DFT results

Formula, Functional, Remark, Result
amorphous Si65Mg35 oxide, r2SCAN with HSE06's shift, a learned potential made the glass, calculated Tauc gap 6.259 eV; refractive index at 633 nm 1.557
"Hf–Ta–O glass (28 at.% Hf, 4.6 at.% Ta and 67.4 at.% O)", r2SCAN with HSE06's shift, a learned potential made the glass, calculated Tauc gap 5.028 eV; refractive index at 633 nm 2.103
"Si–Sr–Al–O–N glass (29.3 at.% Si, 6.2 at.% Sr, 5.8 at.% Al, 29.4 at.% O and 29.4 at.% N)", r2SCAN with HSE06's shift, a learned potential made the glass, calculated Tauc gap 4.867 eV; refractive index at 633 nm 1.792
"Si–Sr–Zr–Al–O glass (20.7 at.% Si, 8 at.% Sr, 5.5 at.% Zr, 2.2 at.% Al and 63.6 at.% O)", r2SCAN with HSE06's shift, a learned potential made the glass, calculated Tauc gap 5.907 eV; refractive index at 633 nm 1.649
AgGeTeSe glass (atomic ratio Ag:Ge:Te:Se = 18:27:30:25), r2SCAN with HSE06's shift, "a learned potential made the glass; this method failed a lab check: Tauc gap, between like materials", calculated Tauc gap 0.402 eV
"Al–B–Y–O glass (18.8 at.% Al, 12.4 at.% B, 8.8 at.% Y and 60 at.% O)", r2SCAN with HSE06's shift, a learned potential made the glass, calculated Tauc gap 6.211 eV; refractive index at 633 nm 1.689
amorphous Si92Al8 oxide, r2SCAN with HSE06's shift, a learned potential made the glass, calculated Tauc gap 7.589 eV; refractive index at 633 nm 1.466
"Hf–Ti–O glass (19 at.% Hf, 14.3 at.% Ti and 66.7 at.% O)", r2SCAN with HSE06's shift, a learned potential made the glass, calculated Tauc gap 4.126 eV; refractive index at 633 nm 2.223
SnSiTe glass (atomic ratio Sn:Si:Te = 15:46:39), r2SCAN with HSE06's shift, "a learned potential made the glass; this method failed a lab check: Tauc gap, between like materials", calculated Tauc gap 0.820 eV
SnGeSe glass (atomic ratio Sn:Ge:Se = 15:12:73), r2SCAN with HSE06's shift, "a learned potential made the glass; this method failed a lab check: Tauc gap, between like materials", calculated Tauc gap 1.225 eV
GeSbTe glass (atomic ratio Ge:Sb:Te = 21:37:42), r2SCAN with HSE06's shift, "a learned potential made the glass; this method failed a lab check: Tauc gap, between like materials", calculated Tauc gap 0.379 eV
"La–Ti–Y–O glass (19.8 at.% La, 13.1 at.% Ti, 4.5 at.% Y and 62.6 at.% O)", r2SCAN with HSE06's shift, a learned potential made the glass, calculated Tauc gap 4.635 eV; refractive index at 633 nm 2.108
amorphous Si87P13 oxide, r2SCAN with HSE06's shift, a learned potential made the glass, calculated Tauc gap 7.914 eV; refractive index at 633 nm 1.477
"Al–Ca–Ba–Si–O glass (25.4 at.% Al, 11 at.% Ca, 3.4 at.% Ba, 2.5 at.% Si and 57.6 at.% O)", r2SCAN with HSE06's shift, a learned potential made the glass, calculated Tauc gap 5.415 eV; refractive index at 633 nm 1.688
amorphous Si46Al33Ge21 oxide, r2SCAN with HSE06's shift, a learned potential made the glass, calculated Tauc gap 5.612 eV; refractive index at 633 nm 1.555
"Si–B–O–N glass (33.1 at.% Si, 3.3 at.% B, 48.3 at.% O and 15.3 at.% N)", r2SCAN with HSE06's shift, a learned potential made the glass, calculated Tauc gap 5.554 eV; refractive index at 633 nm 1.600
SnGeSe glass (atomic ratio Sn:Ge:Se = 13:34:53), r2SCAN with HSE06's shift, "a learned potential made the glass; this method failed a lab check: Tauc gap, between like materials", calculated Tauc gap 0.954 eV
"Al–Y–O glass (25.2 at.% Al, 14.8 at.% Y and 60 at.% O)", r2SCAN with HSE06's shift, a learned potential made the glass, calculated Tauc gap 5.697 eV; refractive index at 633 nm 1.799
"Al–Hf–O glass (19.4 at.% Al, 17.2 at.% Hf and 63.4 at.% O)", r2SCAN with HSE06's shift, a learned potential made the glass, calculated Tauc gap 5.825 eV; refractive index at 633 nm 1.900
amorphous Ge36As20Se25Te19, r2SCAN with HSE06's shift, "a learned potential made the glass; this method failed a lab check: Tauc gap, between like materials", calculated Tauc gap 0.644 eV
"Si–Li–O glass (31 at.% Si, 4.6 at.% Li and 64.3 at.% O)", r2SCAN with HSE06's shift, a learned potential made the glass, calculated Tauc gap 7.467 eV; refractive index at 633 nm 1.483
GeSbTeS glass (atomic ratio Ge:Sb:Te:S = 34:20:30:16), r2SCAN with HSE06's shift, "a learned potential made the glass; this method failed a lab check: Tauc gap, between like materials", calculated Tauc gap 0.397 eV
"Si–B–O–N glass (38.4 at.% Si, 3.8 at.% B, 8.7 at.% O and 49.2 at.% N)", r2SCAN with HSE06's shift, a learned potential made the glass, calculated Tauc gap 4.443 eV; refractive index at 633 nm 1.955
amorphous Hf60Y22Al18 oxynitride with 20% N, r2SCAN with HSE06's shift, a learned potential made the glass, calculated Tauc gap 3.955 eV; refractive index at 633 nm 2.140